Computed values

bare hexagonal La2O3(0001), C atom (bonded to O and 2 C) of intact adsorbed hexafluoroacetylacetone (enol), coverage 0.83 per nm²; r2SCAN on r2SCAN+rVV10 geometries (remark: a little less sure, as it converged slowly); Bader charge of C (with the core hole, counting its charge) -0.40 e; adsorbate's gain of Bader electrons with the core hole (which overstates the charge transfer) 0.22
hydroxylated (-111) face of monoclinic-phase ZrO₂ bearing 4.5 bridging OH groups per square nanometer, C atom (bonded to 2 H, N and C; one of 3 alike) of intact adsorbed NEt3, 0.75 nm⁻² coverage; r2SCAN on r2SCAN+rVV10 geometries; Bader charge of C (ground state) 0.34 e; Bader charge of C (with the core hole, counting its charge) -0.78 e; adsorbate's gain of Bader electrons with the core hole (which overstates the charge transfer) 0.11; range of the initial-state C 1s shifts over the like atoms (highest less lowest) 0.22 eV